{"compound": "Sc3HfCo4", "space_group": "Pmmm", "method": "MACE-MPA-0 (machine-learned potential)", "lowest optical phonon at the zone centre (negative if imaginary) [cm⁻¹]": 80.38}
{"compound": "In4BP5", "space_group": "I-4m2", "method": "MACE-MPA-0 (machine-learned potential)", "lowest optical phonon at the zone centre (negative if imaginary) [cm⁻¹]": 50.14}
{"compound": "TlGeTe3", "space_group": "P21/m", "method": "PET-OMat-S (machine-learned potential)", "lowest optical phonon at the zone centre (negative if imaginary) [cm⁻¹]": -28.02}
{"compound": "K2PbCl4", "space_group": "C2/m", "method": "PBEsol", "lowest optical phonon at the zone centre (negative if imaginary) [cm⁻¹]": 49.66, "mean electronic relative permittivity": 3.118, "long-wavelength refractive index (mean over directions)": 1.766}
{"compound": "Mn2GeIn", "space_group": "P4/mmm", "method": "PBEsol", "lowest optical phonon at the zone centre (negative if imaginary) [cm⁻¹]": 79.32}
{"compound": "K3InF6", "space_group": "I4/m", "method": "PBEsol", "lowest optical phonon at the zone centre (negative if imaginary) [cm⁻¹]": -71.97, "mean electronic relative permittivity": 2.064, "long-wavelength refractive index (mean over directions)": 1.437, "birefringence (extraordinary less ordinary index)": 0.012}
{"compound": "Eu4PdCuZn2", "space_group": "P-6m2", "method": "r2SCAN+D3(BJ)", "lowest optical phonon at the zone centre (negative if imaginary) [cm⁻¹]": 24.97}
{"compound": "GaAlAsSb", "space_group": "P3m1", "method": "PBEsol", "lowest optical phonon at the zone centre (negative if imaginary) [cm⁻¹]": 45.40}
{"compound": "HfPtIn5", "space_group": "P4/mmm", "method": "vdW-DF-C09", "lowest optical phonon at the zone centre (negative if imaginary) [cm⁻¹]": 61.77}
{"compound": "C10H8Cl2F2N2Pt", "space_group": "P-1", "system": "at a pressure of 1.5 GPa", "method": "PET-OMAD-S+D3(BJ) (machine-learned potential)", "lowest optical phonon at the zone centre (negative if imaginary) [cm⁻¹]": 70.24}
{"compound": "Be4Zn2Se5Te", "space_group": "P3m1", "method": "PET-OMat-S (machine-learned potential)", "lowest optical phonon at the zone centre (negative if imaginary) [cm⁻¹]": 39.29}
{"compound": "Co5CuAg6", "space_group": "Cmmm", "method": "EAM (force field)", "lowest optical phonon at the zone centre (negative if imaginary) [cm⁻¹]": 81.72}
{"compound": "FePt2Pd", "space_group": "Pmmm", "method": "r²SCAN", "lowest optical phonon at the zone centre (negative if imaginary) [cm⁻¹]": 78.30}
{"compound": "Pb6SnSSe6", "space_group": "R3m", "method": "MACE-MPA-0 (machine-learned potential)", "lowest optical phonon at the zone centre (negative if imaginary) [cm⁻¹]": 20.96}
{"compound": "V3Cr3Ge2", "space_group": "R32", "method": "PBEsol", "lowest optical phonon at the zone centre (negative if imaginary) [cm⁻¹]": 155.8}
{"compound": "Mn3SnGe2", "space_group": "P6/mmm", "method": "LDA", "lowest optical phonon at the zone centre (negative if imaginary) [cm⁻¹]": 100.6}
{"compound": "TiMoRu2", "space_group": "P4/mmm", "method": "PET-MAD-S 1.6 (machine-learned potential)", "lowest optical phonon at the zone centre (negative if imaginary) [cm⁻¹]": 113.8}
{"compound": "LaNi2Sb2", "space_group": "I4/mmm", "method": "PBEsol", "lowest optical phonon at the zone centre (negative if imaginary) [cm⁻¹]": -41.74}
{"compound": "YRu2Cu3", "space_group": "P6/mmm", "method": "HSE06", "lowest optical phonon at the zone centre (negative if imaginary) [cm⁻¹]": -32.43}
{"compound": "Sc2NiSi4", "space_group": "Ibam", "method": "SevenNet-l3i5 (machine-learned potential)", "lowest optical phonon at the zone centre (negative if imaginary) [cm⁻¹]": -186.7}
{"compound": "Sr2ZnO3", "space_group": "P-3m1", "method": "PBEsol", "lowest optical phonon at the zone centre (negative if imaginary) [cm⁻¹]": -30.35, "mean electronic relative permittivity": 4.535, "long-wavelength refractive index (mean over directions)": 2.130, "birefringence (extraordinary less ordinary index)": -0.065}
{"compound": "ReMoPBi3", "space_group": "Cm", "method": "MACE-MPA-0 (machine-learned potential)", "lowest optical phonon at the zone centre (negative if imaginary) [cm⁻¹]": 57.69}
{"compound": "Ti3MoPd2", "space_group": "P-3m1", "method": "MACE-MPA-0 (machine-learned potential)", "lowest optical phonon at the zone centre (negative if imaginary) [cm⁻¹]": 53.94}
{"compound": "GaTaO4", "space_group": "Cmmm", "method": "PET-OMat-S (machine-learned potential)", "lowest optical phonon at the zone centre (negative if imaginary) [cm⁻¹]": 76.45}